First-principles data

crystal & space group & theory & remark & density of states within about 0.4 eV of the Fermi level [states/eV per atom] \\
\hline
Ti2RuAl & P4/mmm & WC & doubtful: the average over energy may be far from the value at the Fermi level itself, and can even change the other way & 0.807 \\